According to r²SCAN+rVV10, C6H13ClN2 [Cmc21] has a gap slope with pressure of -2.4 meV/GPa, a computed gap slope with log volume of 0.03 eV, a computed least direct gap slope with log volume of 0.00 eV and a hydrostatic bulk modulus of 13.2 GPa.
At the r2SCAN level, Ga2BaB2O7 [Cmcm] shows a gap slope with pressure of 51.9 meV/GPa, a computed gap slope with log volume of -4.44 eV, a computed least direct gap slope with log volume of -4.25 eV and a hydrostatic bulk modulus of 85.6 GPa.
At the r²SCAN+U level, CrBO3 [R-3c] shows a gap slope with pressure of 17.3 meV/GPa, a computed gap slope with log volume of -3.60 eV, a computed least direct gap slope with log volume of -3.38 eV, a log moment slope with log volume of 0.16 and a hydrostatic bulk modulus of 207 GPa.
According to r²SCAN+rVV10, PtGe2Te2Se2 [C2/m] has a gap slope with pressure of -61.3 meV/GPa, a computed gap slope with log volume of 1.64 eV, a computed least direct gap slope with log volume of 2.91 eV and a hydrostatic bulk modulus of 26.8 GPa.
According to r²SCAN+U, MoCaO3 [P21/c] has a gap slope with pressure of -1.3 meV/GPa, a computed gap slope with log volume of 0.23 eV, a computed least direct gap slope with log volume of 0.39 eV, a log moment slope with log volume of 0.37 and a hydrostatic bulk modulus of 179 GPa.
At the r2SCAN level, perovskite lanthanum titanium oxynitride [Imma] shows a gap slope with pressure of -0.5 meV/GPa, a computed gap slope with log volume of 0.11 eV, a computed least direct gap slope with log volume of 0.11 eV and a hydrostatic bulk modulus of 208 GPa.
According to r2SCAN, NaLa2OsO6 [P21/c] has a gap slope with pressure of -13.6 meV/GPa, a computed gap slope with log volume of 1.57 eV, a computed least direct gap slope with log volume of 1.62 eV, a log moment slope with log volume of 0.09 and a hydrostatic bulk modulus of 116 GPa.
At the r2SCAN level, La2PN [P2/c] shows a gap slope with pressure of -54.9 meV/GPa, a computed gap slope with log volume of 2.97 eV, a computed least direct gap slope with log volume of 2.80 eV and a hydrostatic bulk modulus of 54.0 GPa.
At the r²SCAN+U level, MoTaMg2O6 [P21/m] shows a gap slope with pressure of -11.8 meV/GPa, a computed gap slope with log volume of 2.16 eV, a computed least direct gap slope with log volume of 1.87 eV, a log moment slope with log volume of 0.19 and a hydrostatic bulk modulus of 183 GPa.
At the r2SCAN level, GaSrAsO [P63mc] shows a gap slope with pressure of 84.4 meV/GPa, a computed gap slope with log volume of -5.40 eV, a computed least direct gap slope with log volume of -5.40 eV and a hydrostatic bulk modulus of 64.0 GPa.
According to r²SCAN+U, WOF3 [P212121] has a gap slope with pressure of -65.5 meV/GPa, a computed gap slope with log volume of 2.21 eV, a computed least direct gap slope with log volume of 2.21 eV, a log moment slope with log volume of -0.06 and a hydrostatic bulk modulus of 33.8 GPa.
At the r²SCAN+U level, CoSeO4·H2O [C2/c] shows a gap slope with pressure of -2.2 meV/GPa, a computed gap slope with log volume of 0.11 eV, a computed least direct gap slope with log volume of 0.11 eV, a log moment slope with log volume of 0.01 and a hydrostatic bulk modulus of 50.5 GPa.
According to r²SCAN+rVV10, C24H20N4 [I-42m] has a gap slope with pressure of -47.4 meV/GPa, a computed gap slope with log volume of 0.59 eV, a computed least direct gap slope with log volume of 0.36 eV and a hydrostatic bulk modulus of 12.5 GPa.
According to r²SCAN+rVV10, C30H20Cu4N2O16 [P-1] has a gap slope with pressure of 36.9 meV/GPa, a computed gap slope with log volume of -0.99 eV, a computed least direct gap slope with log volume of -0.97 eV, a log moment slope with log volume of 0.05 and a hydrostatic bulk modulus of 26.7 GPa.
Experiment gives In5AgS8 (spinel, Fd-3m) a pressure slope of the gap of 47 meV/GPa (298 K, indirect gap, optical absorption). According to r²SCAN+rVV10, In5AgS8 [C2] has a gap slope with pressure of 4.1 meV/GPa, a computed gap slope with log volume of -0.14 eV, a computed least direct gap slope with log volume of -0.14 eV and a hydrostatic bulk modulus of 34.8 GPa.
At the r²SCAN+rVV10 level, C12H16N4NiO4S [C2/c] shows a gap slope with pressure of -63.2 meV/GPa, a computed gap slope with log volume of 1.04 eV, a computed least direct gap slope with log volume of 0.17 eV, a log moment slope with log volume of 0.00 and a hydrostatic bulk modulus of 16.5 GPa.
In the lab, Ga5Nd3O12 (Ia-3d) shows a bulk modulus of 166.97 GPa (garnet, cubic, 293 K, adiabatic, from single-crystal elastic constants, ultrasonic pulse). At the r2SCAN level, neodymium gallium garnet (Ga5Nd3O12) (remark: 4f levels left out) shows a gap slope with pressure of 34.9 meV/GPa, a computed gap slope with log volume of -5.94 eV, a computed least direct gap slope with log volume of -5.94 eV and a hydrostatic bulk modulus of 170 GPa.
At the r2SCAN level, tribarium tungstate [P21/c] shows a gap slope with pressure of 15.6 meV/GPa, a computed gap slope with log volume of -1.62 eV, a computed least direct gap slope with log volume of -1.84 eV and a hydrostatic bulk modulus of 104 GPa.
According to r2SCAN, YAsO3 [R3m] has a gap slope with pressure of 2.0 meV/GPa, a computed gap slope with log volume of -0.13 eV, a computed least direct gap slope with log volume of -0.09 eV and a hydrostatic bulk modulus of 61.8 GPa.
According to r2SCAN, LiAsO3 [C2/c] has a gap slope with pressure of 21.7 meV/GPa, a computed gap slope with log volume of -1.03 eV and a hydrostatic bulk modulus of 47.4 GPa.
At the r2SCAN level, Na2VO6P [P21/c] shows a gap slope with pressure of -11.3 meV/GPa, a computed gap slope with log volume of 0.30 eV, a computed least direct gap slope with log volume of 0.33 eV and a hydrostatic bulk modulus of 26.8 GPa.
At the r²SCAN+rVV10 level, C6H6MnO6S [Pnma] shows a gap slope with pressure of -171 meV/GPa, a computed gap slope with log volume of 4.03 eV, a computed least direct gap slope with log volume of 3.81 eV, a log moment slope with log volume of 0.03 and a hydrostatic bulk modulus of 23.5 GPa.
According to r²SCAN+rVV10, SnCdNaKS4 [I-4] has a gap slope with pressure of 12.6 meV/GPa, a computed gap slope with log volume of -0.32 eV, a computed least direct gap slope with log volume of -0.32 eV and a hydrostatic bulk modulus of 25.9 GPa.
At the r2SCAN level, strontium amide [I41/amd] shows a gap slope with pressure of 55.9 meV/GPa, a computed gap slope with log volume of -1.60 eV, a computed least direct gap slope with log volume of -2.19 eV and a hydrostatic bulk modulus of 28.6 GPa.